Simulation summary

Calculations on the band of the Si-O stretch of OH bonded to Si (mixed with the motion of the slab's own bonds; the higher in wavenumber of 2 such; one mode per cell) at the reacting site before the step O-HfCl3* + O → O-HfOCl2* + Cl (earlier: HfCl4 binds at O-H and loses Cl as HCl) on α-cristobalite SiO2(101) with 4.9 single silanols per nm² (1.6 nm² cell) with DFT (PBEsol) (remark: not checked against measurements; rough, from few k-points) yield an IR band intensity per simulation cell (sum over both field directions parallel to the surface) of 110 km/mol.

With DFT (PBEsol), we obtain for the band of the bend of SiH bonded to Ge and two Si (2 modes per cell) at the reacting site after the step AsH3(g) → AsH2* + H* (at two bonded surface atoms (bare Ge and bare Ge)) on otherwise hydrogen-covered silicon (110) face (simulation cell of 1.3 nm²) (remark: not checked against measurements; the product may have lower forms) an IR intensity per cell from the dynamic dipole normal to the surface of 1.0 km/mol.

With r²SCAN+rVV10, we obtain for the band of the symmetric C-H stretch of CH3 bonded to Al and Ir (one mode per cell) at the reacting site before the step Cl* + AlMe2* → AlMe2Cl (earlier: AlMe2Cl monomer dissociates at its bond to Cl) on pristine Ir(111) (simulation cell of 1.0 nm²) (remark: not checked against measurements) an IR intensity per cell from the dynamic dipole normal to the surface of 5.1 km/mol.

With rev-vdW-DF2, we obtain for the band of the antisymmetric C-H stretch of CH3 bonded to C (one mode per cell) at the reacting site before the step Et* + H* → C2H6 (earlier: C2H6 dissociates at a bond to H) on pristine Mo(110) (simulation cell of 1.1 nm²) (remark: not checked against measurements) an IR intensity per cell from the dynamic dipole normal to the surface of 0.0 km/mol.

With DFT (PBEsol), we obtain for the band of the O-H stretch of hydrogen-bonded OH bonded to two Hf (one mode per cell) at the reacting site before the step O-HfCl3* + H2O → O-HfCl2(OH)* + HCl (earlier: HfCl4 binds at O-H and loses Cl as HCl) on a-HfO₂ with 6.7 surface OH sites per nm² (simulation cell of 1.2 nm²) (remark: not checked against measurements; one small patch, and a learned potential made the glass) an IR intensity per cell from the dynamic dipole normal to the surface of 300 km/mol.

Calculations on the band of the C-O stretch of CO bonded to Al (mixed with the C-O stretch of CO bonded to Ru; one mode per cell) at the reacting site after the step Ru(dmbd)(CO)3 → Ru(dmbd)(CO)2* + CO* (dmbd = 2,3-dimethylbutadiene) on bare Al(111) (1.1 nm² cell) with r²SCAN+rVV10 (remark: not checked against measurements; the product may have lower forms) yield an IR intensity per cell from the dynamic dipole normal to the surface of 7.5 km/mol.

Calculations on the band of the Si-N stretch of NH bonded to Hf and Si (one mode per cell) at the reacting site after the step N-H* + Hf(NMe2)4 → N-Hf(NMe2)3* + HNMe2 on β-Si3N4(10-10) with 4.5 NH2 and 4.5 NH per nm² (1.3 nm² cell) with r²SCAN+rVV10 (remark: not checked against measurements; the product may have lower forms) yield an IR intensity per cell from the dynamic dipole normal to the surface of 120 km/mol.

With r²SCAN+rVV10, we obtain for the band of the rock of CH3 bonded to Zn (2 modes per cell) at the reacting site after the step Zn(CH3)2(g) + H* → ZnCH3* + CH4(g) (at a surface P atom; with one H on each dimer) on H-covered In₀.₅Ga₀.₅P(001) (2×2) (simulation cell of 1.3 nm²) (remark: not checked against measurements; the product may have lower forms) an IR intensity per cell from the dynamic dipole normal to the surface of 5.2 km/mol.

Calculations on the band of the O-H stretch of OH bonded to two Zr (4 modes per cell) on hydroxylated monoclinic ZrO2(001), with 7.5 bridging OH per nm² (1.1 nm² cell) with r²SCAN+rVV10 (remark: not checked against measurements) yield an IR intensity per cell from the dynamic dipole normal to the surface of 41 km/mol.

With r²SCAN+rVV10, we obtain for the band of the Ru-C stretch of CH3 bonded to Ru (one mode per cell) at the reacting site after the step Pt(MeCp)Me3 → Pt(MeCp)Me2* + Me* on Ru(0001) with a (2×2) O adlayer at quarter-monolayer coverage in hcp hollows (simulation cell of 1.0 nm²) (remark: not checked against measurements; the product may have lower forms) an IR intensity per cell from the dynamic dipole normal to the surface of 0.6 km/mol.

With r²SCAN+rVV10, we obtain for the band of the Ga-O stretch of O bonded to Ga and Si (one mode per cell) at the reacting site after the step O-Si(SiCl3)Cl2* + H2O → O-Si(SiCl3)Cl(OH)* + HCl (earlier: Si2Cl6 binds at O-H and loses Cl as HCl; SiCl3 = trichlorosilyl) on a-InGaZnO₄ with 6.9 surface OH sites per nm² (simulation cell of 1.2 nm²) (remark: not checked against measurements; one small patch, and a learned potential made the glass; the product may have lower forms) an IR intensity per cell from the dynamic dipole normal to the surface of 22 km/mol.

With r²SCAN+rVV10, we obtain for the band of the antisymmetric C-H stretch of CH3 bonded to C (7 modes per cell) at the reacting site after the step Hf(NEtMe)4 → Hf(NEtMe)3* + NEtMe* on bare p(2x2) Ge(100) slab with buckled Ge–Ge dimers (simulation cell of 1.3 nm²) (remark: not checked against measurements; the product may have lower forms) an IR intensity per cell from the dynamic dipole normal to the surface of 29 km/mol.